{"compound": "Si0.5Ge0.5(100)-(2×1), with one Cl on each dimer atom, after adsorbing 13.1 O per nm²", "system": "1.23 nm² cell", "method": "r2SCAN+rVV10", "remark": "a rebuilt layer, which a real surface needn't reach; one random arrangement of the alloy", "d_avg of uncleaved silicon–germanium back bonds before the surface is modified (surface Si subsequently raised and coordinated by 3 added O) [Å]": 2.401, "average post-modification Si–Ge bond distance over the unbroken backbonds of lifted surface Si coordinated to 3 added O [Å]": 2.379}